Relaxed structures from a DFT study of N on O's site near the interface of amorphous HfO2 on amorphous InGaZn4O7

They can include metastable forms and reference structures, such as a clean host or a free molecule. Learned potentials proposed many of the starting structures, and made any amorphous part.

A periodic cell (Ga11Hf40In11NO156Zn44, charge +2, net moment 1 μB), relaxed in r2SCAN:
263
Lattice="11 0 0 0 11 0 0 0 26.5684" pbc="T T T"
O 3.204 6.483 0.435
O 0.209 6.722 0.738
O 6.611 8.803 0.795
In 1.755 2.205 0.886
O 9.823 9.297 0.947
Zn 7.403 7.016 1.079
Zn 0.154 10.696 1.121
Zn 2.893 8.294 1.245
O 1.973 9.978 1.199
Zn 6.048 1.69 1.366
O 6.287 5.465 1.446
O 1.686 4.226 1.522
In 7.959 10.3 1.504
O 5.292 10.86 1.544
Zn 4.511 5.989 1.929
O 10.992 1.472 2.001
O 7.931 1.254 2.249
Zn 3.448 10.911 2.187
Zn 10.283 7.745 2.309
O 5.441 3.104 2.49
O 2.742 1.671 2.599
Zn 5.582 9.018 2.596
O 8.962 3.977 2.711
Zn 6.983 4.192 2.748
O 8.5 7.137 2.732
O 4.169 7.781 2.709
Ga 9.387 2.216 2.757
Zn 1.534 5.067 3.24
O 7.116 9.82 3.538
O 3.538 5.364 3.559
In 3.836 3.156 3.739
O 0.196 6.399 3.683
Zn 1.06 1.776 3.766
O 10.353 9.066 3.943
O 4.096 10.423 4.014
In 9.063 5.616 4.129
Zn 5.879 0.166 4.358
O 1.816 3.461 4.449
O 10.065 1.77 4.499
O 7.128 4.783 4.633
Ga 3.622 6.949 4.61
O 2.246 8.292 4.55
Zn 8.301 8.691 4.573
Ga 0.485 7.847 4.82
Zn 10.251 10.839 4.763
O 5.112 1.983 5.011
O 1.349 0.207 5.11
Ga 2.816 9.949 5.189
Zn 6.453 3.267 5.533
O 5.131 7.357 5.575
O 8.325 7.113 5.658
Zn 1.102 4.63 5.92
O 10.099 4.887 5.857
Zn 9.633 2.987 6.102
Zn 6.549 6.076 6.075
O 8.94 10.262 6.086
O 2.459 6.046 6.2
O 6.078 10.772 6.343
O 0.156 7.845 6.611
Ga 1.239 1.292 6.65
O 7.851 2.324 6.707
Zn 5.412 8.91 6.707
Zn 4.742 1.224 6.756
Ga 7.757 0.414 6.929
O 0.533 2.949 6.917
O 5.38 4.452 6.861
O 3.353 9.407 6.9
In 9.494 6.507 7.336
O 2.913 1.056 7.379
Zn 10.293 9.499 7.417
Zn 3.733 5.23 7.478
Zn 2.03 7.623 7.575
O 0.071 0.302 7.682
O 7.652 5.47 7.956
O 6.375 8.286 8.313
In 6.592 3.623 8.439
O 5.266 1.97 8.486
Ga 2.703 10.42 8.471
O 7.727 0.216 8.741
Zn 0.673 3.846 8.722
O 10.727 5.531 8.734
O 3.503 6.872 8.816
O 9.43 8.338 8.761
O 1.432 9.1 8.802
O 2.64 4.117 8.86
Zn 3.35 2.325 9.193
Ga 0.247 0.905 9.433
Zn 4.665 8.332 9.415
Zn 5.775 0.509 9.63
In 6.765 6.433 9.582
O 4.219 10.22 9.597
O 2.058 0.76 9.804
O 10.688 2.578 9.808
In 7.741 9.311 9.795
O 5.361 4.875 10.009
In 10.97 8.936 10.35
Zn 8.293 1.331 10.429
O 7.379 3.093 10.409
In 3.301 5.496 10.435
O 10.11 10.874 10.392
Ga 10.304 5.9 10.462
O 6.082 7.985 10.822
O 8.447 6.11 10.864
O 4.084 2.085 11.032
O 0.571 7.087 11.068
O 6.932 10.966 11.1
Zn 5.586 3.339 11.371
O 8.963 8.856 11.507
In 3.327 10.982 11.526
Zn 8.423 4.257 11.632
O 10.419 4.54 11.725
Zn 10.765 2.616 11.769
O 1.583 9.781 11.908
O 2.284 4.593 12.049
O 3.728 6.887 12.077
Zn 2.083 7.946 12.186
O 9.08 1.603 12.314
Zn 9.391 10.626 12.259
Zn 2.745 2.673 12.381
Zn 8.296 7.377 12.534
Ga 5.184 7.959 12.518
O 4.71 9.734 12.565
Zn 6.362 10.803 12.946
O 1.026 1.803 12.955
Zn 0.55 5.468 13.067
O 5.13 4.025 13.153
O 6.538 7.071 13.417
O 3.724 0.937 13.461
O 8.152 4.12 13.555
Zn 3.469 5.142 13.58
Zn 1.03 10.859 13.676
O 6.524 1.638 13.781
O 1.383 7.131 13.788
Ga 8.258 2.286 13.882
O 9.547 6.669 13.859
O 10.189 9.991 13.903
Zn 6.448 5.123 13.959
Zn 10.727 8.134 14.327
O 7.134 9.644 14.316
O 2.933 3.219 14.378
O 10.912 4.272 14.618
Zn 4.06 10.275 14.598
Hf 4.79 2.263 14.672
O 4.496 8.26 14.769
O 2.159 9.737 14.873
Hf 1.107 2.688 14.952
O 9.298 1.561 15.218
Hf 9.235 5.245 15.288
O 3.11 5.779 15.399
Hf 2.569 7.735 15.438
Hf 8.728 10.373 15.396
Hf 6.485 7.899 15.54
O 0.957 0.87 15.615
O 7.223 5.932 15.588
O 4.728 0.738 16.048
O 5.082 3.802 16.036
O 8.444 8.38 16.115
O 8.137 3.774 16.228
O 0.615 7.992 16.157
O 7.492 0.515 16.561
O 10.202 10.041 16.69
O 1.812 3.299 16.78
Hf 1.282 10.283 16.851
O 5.382 6.659 17.04
Hf 3.354 4.638 17.06
O 9.731 6.031 17.063
O 5.866 9.167 17.07
O 2.89 8.827 17.195
Hf 8.67 2.118 17.282
Hf 6.574 4.805 17.362
Hf 10.067 8.031 17.463
Hf 5.803 0.134 17.665
O 1.925 0.666 18.132
O 10.231 3.539 18.091
O 2.921 6.277 18.229
Hf 4.444 8.001 18.212
O 10.149 1.086 18.319
O 7.272 3.05 18.425
Hf 0.917 2.313 18.489
O 4.856 4.373 18.463
O 0.372 9.334 18.627
O 7.647 5.955 18.749
O 8.711 8.757 18.912
O 7.508 0.515 19.008
O 4.68 9.973 19.024
O 2.315 3.86 19.14
Hf 9.552 5.173 19.116
O 0.163 6.727 19.14
O 5.075 1.6 19.226
Hf 9.295 10.687 19.532
Hf 1.815 5.762 19.94
O 5.516 7.458 19.92
Hf 4.17 3.331 20.033
Hf 7.592 7.695 20.227
Hf 7.202 2.143 20.409
Hf 1.096 8.941 20.376
O 0.724 2.055 20.525
O 8.654 3.732 20.509
O 2.723 7.634 20.53
Hf 4.366 0.12 20.599
O 10.971 4.696 20.693
O 8.997 6.497 20.83
O 2.431 10.368 20.897
O 10.883 10.521 20.944
O 8.984 1.214 20.956
O 5.873 3.701 21.054
O 3.348 1.812 21.233
O 3.445 4.993 21.186
O 8.287 9.659 21.253
O 6.16 0.613 21.444
Hf 10.137 2.822 21.506
Hf 4.563 7.601 21.755
O 10.932 8.092 21.897
O 4.777 9.571 21.912
Hf 1.631 0.867 22.023
O 6.716 7.927 22.16
Hf 10.171 5.894 22.331
O 1.339 6.007 22.311
Hf 6.665 10.065 22.676
Hf 9.818 10.274 22.691
O 7.449 2.605 22.764
Hf 6.436 4.264 22.943
O 10.77 1.264 22.999
O 1.601 3.045 23.02
Hf 2.756 4.602 23.031
O 10.135 4.012 23.188
O 8.009 5.684 23.168
O 5.136 6.225 23.207
O 3.236 7.976 23.398
O 1.001 9.954 23.361
O 8.176 0.197 23.492
Hf 1.238 7.855 23.471
O 4.532 3.612 23.632
O 2.723 0.726 23.817
N 8.731 8.709 23.793
O 10.645 6.73 24.237
Hf 7.129 7.171 24.238
O 5.613 0.589 24.305
O 6.081 8.946 24.481
Hf 0.318 2.478 24.647
Hf 7.551 1.689 24.716
O 2.483 5.768 24.7
O 9.574 9.361 24.655
Hf 4.093 1.973 24.831
O 7.26 3.88 24.945
Zn 9.123 4.38 24.951
Hf 4.044 7.094 25.115
O 9.402 2.173 25.207
Hf 2.142 10.36 25.294
O 1.149 8.504 25.442
O 2.329 3.021 25.621
O 5.798 6.351 25.611
O 10.949 4.235 25.699
O 8.421 6.845 25.901
Hf 10.184 7.805 25.942
O 0.813 0.778 25.958
O 3.806 8.945 25.951
Hf 5.499 10.264 26.036
O 3.679 0.466 26.171
O 5.467 2.578 26.218
O 7.287 0.311 26.285
Zn 6.064 4.452 26.376
Hf 1.429 5.337 26.496

A periodic cell (Ga11Hf40In11NO156Zn44, charge +2, net moment 1 μB), relaxed in r2SCAN:
263
Lattice="11 0 0 0 11 0 0 0 26.5684" pbc="T T T"
O 3.168 6.544 0.452
O 0.145 6.828 0.689
O 6.6 8.747 0.781
In 1.713 2.265 0.877
O 9.75 9.351 0.863
Zn 7.411 6.955 1.078
Zn 0.095 10.744 1.074
O 1.904 10.014 1.229
Zn 2.82 8.331 1.282
Zn 6.049 1.653 1.368
O 1.638 4.291 1.497
O 6.242 5.449 1.45
In 7.911 10.283 1.519
O 5.264 10.82 1.56
Zn 4.472 6.01 1.913
O 10.959 1.507 1.988
Zn 3.407 10.938 2.181
O 7.903 1.239 2.277
Zn 10.27 7.748 2.258
O 5.407 3.08 2.454
O 2.708 1.704 2.581
Zn 5.557 8.991 2.59
O 8.922 3.98 2.697
O 8.492 7.147 2.722
O 4.126 7.787 2.727
Ga 9.357 2.222 2.755
Zn 6.94 4.176 2.751
Zn 1.522 5.073 3.242
O 7.081 9.8 3.538
O 3.527 5.362 3.557
In 3.821 3.158 3.732
O 0.176 6.402 3.667
Zn 1.035 1.784 3.756
O 10.328 9.072 3.902
O 4.056 10.453 4.013
In 9.048 5.614 4.114
Zn 5.85 0.16 4.351
O 1.797 3.467 4.445
O 10.044 1.776 4.494
O 7.109 4.784 4.625
Ga 3.605 6.955 4.604
O 2.221 8.296 4.554
Zn 8.289 8.681 4.555
Zn 10.232 10.841 4.743
Ga 0.455 7.856 4.795
O 5.102 1.992 5.004
O 1.321 0.211 5.104
Ga 2.79 9.954 5.188
Zn 6.443 3.269 5.537
O 8.311 7.109 5.647
O 5.115 7.359 5.573
O 10.085 4.888 5.846
Zn 1.088 4.634 5.916
Zn 9.622 2.989 6.099
Zn 6.536 6.078 6.067
O 8.93 10.263 6.073
O 2.446 6.049 6.202
O 6.065 10.775 6.336
Ga 1.223 1.293 6.646
O 0.134 7.854 6.59
Zn 4.729 1.229 6.747
O 7.84 2.325 6.708
Zn 5.402 8.911 6.703
Ga 7.746 0.413 6.921
O 0.521 2.951 6.914
O 5.375 4.456 6.863
O 3.342 9.406 6.894
In 9.488 6.507 7.324
O 2.9 1.053 7.369
Zn 10.278 9.504 7.407
Zn 3.726 5.234 7.474
Zn 2.023 7.627 7.559
O 0.061 0.302 7.684
O 7.652 5.467 7.951
O 6.371 8.286 8.306
In 6.589 3.621 8.437
O 5.258 1.969 8.481
Ga 2.701 10.419 8.467
O 7.723 0.213 8.734
Zn 0.673 3.849 8.717
O 10.729 5.537 8.723
O 3.501 6.873 8.812
O 9.426 8.341 8.758
O 1.43 9.097 8.794
O 2.64 4.116 8.86
Zn 3.348 2.324 9.193
Ga 0.25 0.906 9.432
Zn 4.664 8.33 9.411
Zn 5.776 0.507 9.622
In 6.766 6.435 9.573
O 4.218 10.218 9.593
O 2.061 0.759 9.801
O 10.694 2.581 9.807
In 7.739 9.312 9.797
O 5.367 4.874 10.009
In 10.97 8.936 10.34
Zn 8.299 1.323 10.426
O 7.382 3.087 10.404
In 3.308 5.496 10.431
O 10.116 10.877 10.396
Ga 10.309 5.903 10.452
O 6.088 7.986 10.818
O 8.451 6.112 10.853
O 4.087 2.083 11.033
O 0.573 7.09 11.064
O 6.931 10.966 11.096
Zn 5.591 3.337 11.37
O 8.97 8.866 11.51
In 3.338 10.98 11.526
Zn 8.428 4.258 11.615
O 10.425 4.542 11.716
Zn 10.772 2.618 11.767
O 1.591 9.782 11.909
O 2.292 4.593 12.046
O 3.738 6.889 12.072
Zn 2.089 7.945 12.179
O 9.089 1.598 12.307
Zn 9.417 10.624 12.274
Zn 2.749 2.67 12.38
Zn 8.302 7.377 12.52
Ga 5.194 7.959 12.519
O 4.726 9.737 12.568
Zn 6.384 10.794 12.949
O 1.03 1.802 12.957
Zn 0.57 5.463 13.054
O 5.138 4.025 13.153
O 6.554 7.082 13.414
O 3.724 0.934 13.467
O 8.156 4.119 13.54
Zn 3.477 5.138 13.581
Zn 1.05 10.859 13.678
O 6.528 1.634 13.778
O 9.559 6.676 13.84
O 1.402 7.125 13.783
Ga 8.259 2.284 13.862
Zn 6.454 5.133 13.95
O 10.205 9.991 13.928
Zn 10.746 8.129 14.315
O 7.145 9.661 14.348
O 2.939 3.217 14.372
O 10.922 4.265 14.608
Zn 4.086 10.275 14.603
Hf 4.797 2.259 14.672
O 4.519 8.254 14.764
O 2.185 9.741 14.872
Hf 1.117 2.685 14.954
O 9.287 1.556 15.205
Hf 9.243 5.254 15.258
O 3.123 5.775 15.403
Hf 2.598 7.733 15.434
Hf 8.749 10.363 15.427
O 0.946 0.866 15.622
O 7.226 5.935 15.58
Hf 6.501 7.902 15.556
O 5.08 3.792 16.035
O 4.762 0.732 16.05
O 0.629 8.015 16.14
O 8.465 8.378 16.137
O 8.144 3.788 16.211
O 7.547 0.493 16.641
O 1.838 3.285 16.781
O 10.202 10.051 16.768
Hf 1.302 10.263 16.843
O 9.749 6.026 17.024
Hf 3.373 4.63 17.062
O 5.398 6.657 17.056
O 5.882 9.161 17.092
Hf 8.708 2.154 17.247
O 2.933 8.811 17.18
Hf 6.593 4.801 17.363
Hf 10.106 8.004 17.478
Hf 5.82 0.125 17.686
O 10.258 3.539 18.049
O 1.921 0.653 18.134
O 2.941 6.271 18.235
Hf 4.46 7.989 18.243
O 10.133 1.109 18.359
O 7.277 2.978 18.401
Hf 0.938 2.31 18.491
O 4.878 4.371 18.466
O 0.486 9.245 18.595
O 7.678 5.898 18.716
O 8.772 8.729 18.979
O 4.67 9.976 19.031
O 7.461 0.421 19.119
O 2.332 3.861 19.143
Hf 9.565 5.164 19.086
O 0.153 6.656 19.088
O 5.095 1.602 19.249
Hf 9.292 10.68 19.498
Hf 1.83 5.762 19.936
Hf 4.196 3.351 20.046
O 5.582 7.483 19.964
Hf 7.632 7.747 20.347
Hf 7.208 2.11 20.428
Hf 1.155 8.986 20.378
O 0.753 2.073 20.527
O 8.671 3.672 20.467
O 2.774 7.649 20.487
Hf 4.386 0.128 20.607
O 10.987 4.686 20.686
O 8.981 6.449 20.845
O 2.454 10.425 20.921
O 10.892 10.537 20.851
O 9.003 1.161 21.035
O 5.907 3.686 21.06
O 3.468 5.011 21.187
O 3.391 1.839 21.256
O 8.308 9.611 21.392
O 6.157 0.607 21.506
Hf 10.162 2.852 21.494
Hf 4.549 7.602 21.765
O 10.997 8.044 21.798
O 4.766 9.567 21.91
Hf 1.693 0.935 22.056
Hf 10.224 5.89 22.314
O 1.363 6.008 22.32
O 6.72 7.952 22.27
Hf 9.811 10.554 22.589
O 7.46 2.58 22.796
Hf 6.578 10.093 22.794
O 10.792 1.36 22.979
O 1.651 3.075 23.04
Hf 6.459 4.236 22.966
Hf 2.8 4.647 23.059
O 10.14 4.026 23.196
O 7.959 5.704 23.186
O 5.086 6.223 23.214
O 0.972 10.04 23.308
O 3.174 8.006 23.381
Hf 1.171 7.929 23.466
O 8.148 0.173 23.574
O 4.56 3.603 23.653
O 2.781 0.705 23.819
O 10.596 6.739 24.199
O 5.598 0.511 24.316
Hf 7.039 7.123 24.293
N 9.668 9.232 24.264
O 8.448 8.738 24.543
O 5.83 8.825 24.521
Hf 0.257 2.599 24.656
O 2.477 5.805 24.722
Hf 7.546 1.722 24.791
Hf 4.07 1.976 24.846
O 7.288 3.889 24.962
Zn 9.074 4.691 25.088
Hf 4.013 7.18 25.114
O 9.403 2.138 25.247
Hf 2.099 10.394 25.309
O 1.095 8.544 25.432
O 2.338 3.023 25.608
O 5.727 6.304 25.62
O 10.922 4.304 25.717
O 0.797 0.829 25.948
O 8.447 6.53 25.913
Hf 10.037 7.899 25.86
O 3.708 8.989 26.012
Hf 5.446 10.245 26.056
O 3.655 0.493 26.205
O 5.551 2.515 26.174
O 7.245 0.286 26.314
Zn 6.052 4.421 26.383
Hf 1.383 5.46 26.506

A periodic cell (Ga11Hf40In11NO156Zn44, charge +1), relaxed in r2SCAN:
263
Lattice="11 0 0 0 11 0 0 0 26.5684" pbc="T T T"
O 2.997 6.659 0.492
O -0.001 7.041 0.589
In 1.557 2.587 0.849
O 6.462 8.884 0.845
O 9.63 9.483 0.92
Zn 10.961 10.892 1.001
Zn 7.314 7.135 1.121
O 1.852 10.066 1.17
Zn 5.94 1.875 1.444
O 1.468 4.558 1.396
O 6.162 5.582 1.419
Zn 2.75 8.404 1.431
O 5.321 0.005 1.578
In 7.824 10.43 1.582
Zn 4.379 6.063 1.928
Zn 3.405 0.164 2.018
O 10.867 1.635 2.019
Zn 10.131 7.912 2.18
O 7.807 1.41 2.282
O 2.643 1.885 2.482
Zn 5.444 9.158 2.634
O 5.438 3.224 2.697
O 8.898 4.13 2.691
Ga 9.278 2.357 2.771
Zn 6.925 4.392 2.755
O 8.391 7.277 2.785
O 4.093 7.847 2.758
Zn 1.429 5.202 3.183
O 3.428 5.45 3.56
O 0.093 6.53 3.63
O 7.012 9.922 3.582
Zn 0.971 1.857 3.71
In 3.722 3.253 3.764
O 10.261 9.192 3.903
O 3.984 10.548 3.901
In 9.026 5.731 4.132
Zn 5.762 0.284 4.354
O 1.685 3.571 4.387
O 9.95 1.878 4.513
O 2.166 8.374 4.534
Zn 8.217 8.736 4.52
Ga 3.542 7.016 4.638
O 7.107 4.872 4.673
Zn 10.141 10.952 4.719
Ga 0.385 7.97 4.766
O 1.291 0.32 5.066
O 4.972 2.055 5.06
Ga 2.753 10.046 5.123
Zn 6.341 3.346 5.477
O 5.064 7.415 5.591
O 8.273 7.206 5.678
Zn 1.038 4.705 5.898
O 10.052 4.972 5.854
Zn 9.554 3.079 6.097
Zn 6.507 6.153 6.098
O 8.881 10.361 6.08
O 2.411 6.109 6.209
O 6.01 10.841 6.337
Ga 1.18 1.353 6.634
O 0.097 7.927 6.571
O 7.764 2.408 6.716
Zn 5.363 8.975 6.714
Zn 4.676 1.273 6.791
O 3.312 9.512 6.838
Ga 7.686 0.489 6.923
O 0.476 3.01 6.898
O 5.337 4.515 6.869
In 9.459 6.573 7.332
O 2.844 1.131 7.397
Zn 10.206 9.566 7.371
Zn 3.697 5.288 7.49
Zn 1.981 7.667 7.549
O 0.061 0.327 7.68
O 7.627 5.515 7.958
O 6.338 8.322 8.307
In 6.583 3.647 8.408
O 5.233 2.013 8.503
Ga 2.679 10.464 8.451
O 7.692 0.254 8.733
Zn 0.645 3.876 8.707
O 10.705 5.569 8.71
O 9.401 8.389 8.741
O 3.478 6.901 8.813
O 1.442 9.119 8.794
O 2.61 4.151 8.874
Zn 3.316 2.359 9.211
Ga 0.242 0.923 9.43
Zn 4.644 8.349 9.431
Zn 5.754 0.55 9.64
In 6.748 6.452 9.597
O 4.205 10.245 9.575
O 2.046 0.776 9.821
O 10.682 2.596 9.804
In 7.709 9.339 9.794
O 5.354 4.89 10.019
In 10.956 8.95 10.308
Zn 8.291 1.336 10.428
O 7.375 3.102 10.392
In 3.3 5.516 10.443
O 10.103 10.887 10.381
Ga 10.307 5.908 10.45
O 6.082 8.01 10.828
O 8.453 6.108 10.853
O 4.086 2.087 11.032
O 0.569 7.108 11.03
O 6.921 10.982 11.096
Zn 5.583 3.348 11.358
O 8.966 8.868 11.491
In 3.339 10.976 11.522
Zn 8.438 4.248 11.607
O 10.439 4.538 11.7
Zn 10.777 2.609 11.77
O 1.589 9.788 11.9
O 3.735 6.925 12.029
O 2.315 4.587 12.073
Zn 2.076 7.948 12.146
O 9.095 1.581 12.305
Zn 9.436 10.614 12.271
Zn 2.748 2.65 12.39
Zn 8.334 7.374 12.514
Ga 5.19 7.953 12.56
O 4.744 9.747 12.571
O 1.029 1.797 12.961
Zn 6.414 10.776 12.957
Zn 0.581 5.416 13.058
O 5.145 3.998 13.166
O 6.588 7.033 13.38
O 3.726 0.931 13.456
O 8.181 4.081 13.528
Zn 3.472 5.068 13.645
O 1.425 7.079 13.742
Zn 1.063 10.844 13.683
O 6.549 1.607 13.8
O 9.581 6.629 13.828
Ga 8.283 2.251 13.88
Zn 6.488 5.096 13.919
O 10.234 9.94 13.904
Zn 10.767 8.077 14.32
O 7.204 9.597 14.31
O 2.946 3.183 14.386
O 10.937 4.223 14.605
Zn 4.102 10.25 14.579
Hf 4.808 2.227 14.68
O 4.564 8.181 14.678
O 2.214 9.697 14.845
Hf 1.133 2.648 14.989
O 9.337 1.509 15.198
Hf 9.265 5.213 15.267
Hf 2.627 7.687 15.367
Hf 8.804 10.279 15.427
O 3.116 5.726 15.465
Hf 6.563 7.842 15.51
O 0.982 0.807 15.599
O 7.251 5.87 15.567
O 4.783 0.669 16.016
O 5.08 3.742 16.069
O 0.682 7.903 16.116
O 8.52 8.299 16.102
O 8.17 3.722 16.193
O 7.585 0.421 16.602
O 10.281 9.943 16.735
O 1.853 3.26 16.809
Hf 1.351 10.198 16.847
O 9.773 5.954 17.038
O 5.411 6.565 17.016
O 5.923 9.089 17.019
O 2.982 8.732 17.118
Hf 8.751 2.073 17.23
Hf 3.378 4.613 17.159
Hf 6.602 4.712 17.348
Hf 10.201 7.913 17.502
Hf 5.853 0.053 17.656
O 10.272 3.453 18.046
O 1.965 0.627 18.068
Hf 4.51 7.92 18.173
O 10.154 0.996 18.329
O 7.301 2.906 18.369
O 2.987 6.235 18.382
Hf 0.939 2.224 18.51
O 4.906 4.291 18.514
O 0.599 9.145 18.613
O 7.689 5.843 18.724
O 8.812 8.619 18.919
O 4.747 9.88 18.984
O 7.432 0.318 19.071
Hf 9.584 5.059 19.128
O 0.158 6.549 19.127
O 5.097 1.524 19.23
O 2.338 3.782 19.193
Hf 9.265 10.593 19.543
O 5.569 7.37 19.887
Hf 4.203 3.251 20.101
Hf 1.798 5.65 20.057
Hf 7.653 7.587 20.22
Hf 7.23 2.046 20.379
O 0.733 1.911 20.525
O 8.695 3.613 20.455
Hf 1.182 8.955 20.476
Hf 4.45 0.026 20.578
O 2.479 10.458 20.607
O 10.965 4.586 20.731
O 2.657 7.518 20.786
O 8.982 1.131 20.887
O 8.95 6.317 20.899
O 10.768 10.339 20.927
O 5.923 3.553 21.1
O 3.465 1.716 21.32
O 3.474 4.878 21.279
O 8.333 9.495 21.277
O 6.221 0.547 21.502
Hf 10.134 2.684 21.518
Hf 4.677 7.424 21.745
O 4.836 9.447 21.849
Hf 1.725 0.775 22.029
O 10.885 7.853 21.953
O 6.778 7.866 22.142
O 1.355 5.803 22.34
Hf 10.157 5.805 22.427
Hf 6.755 9.948 22.611
O 7.675 2.519 22.726
O 1.361 9.647 22.693
Hf 10.025 9.909 22.811
O 1.626 2.933 22.894
O 5.509 5.989 22.939
O 10.859 1.044 23.003
Hf 6.491 4.146 22.989
Hf 2.782 4.466 23.141
O 10.232 3.858 23.216
Hf 1.447 7.664 23.301
O 8.201 5.526 23.395
O 3.477 7.753 23.426
O 8.347 10.908 23.549
O 4.585 3.543 23.644
O 8.905 8.365 23.854
O 2.589 0.703 23.97
Hf 7.182 7.166 24.178
O 5.632 0.705 24.399
O 10.883 6.602 24.407
O 6.139 8.969 24.477
Hf 7.702 1.504 24.599
Hf 0.388 2.428 24.566
O 2.479 5.84 24.712
Zn 9.08 4.182 24.927
N 0.083 9.719 24.943
Hf 4.085 2.025 24.963
O 7.171 3.648 24.995
O 9.474 2.073 25.175
O 1.204 8.625 25.165
Hf 3.995 7.172 25.305
O 2.322 3.13 25.423
O 5.717 6.308 25.481
Hf 2.108 10.469 25.53
Hf 9.953 8.059 25.655
O 10.899 4.135 25.758
O 8.258 7.02 25.97
O 3.769 9.052 25.977
Hf 5.521 10.308 26.041
O 0.859 1.045 26.144
O 7.31 0.333 26.283
O 3.712 0.528 26.3
Zn 6.004 4.508 26.343
Hf 1.107 5.634 26.305
O 5.1 2.815 26.484
